DD-RSH-CAM gives Ti on C's site in 3C-SiC (F-43m) (remark: less sure for a partly filled d or f shell; a lower state may be missing; this method missed its lab check) an E(+/2+) - E_VBM of 1.82 eV, an E_CBM - E(+/2+) of 0.62 eV, an E(0/+) - E_VBM of 2.24 eV and an E_CBM - E(0/+) of 0.21 eV. When SiC (4H, P63mc) is measured, the defect level below the conduction band is 0.17 eV (for Ti, donor, deeper of two levels).

HSE predicts that a Na-for-Hf substitution (Na(Hf)) in monoclinic HfO2 (net spin 2 μB at charge +1 and 1 μB at charge 0) (remark: the same atoms are lower as another defect) has an E(0/+) - E_VBM of 0.62 eV and an E_CBM - E(0/+) of 5.10 eV.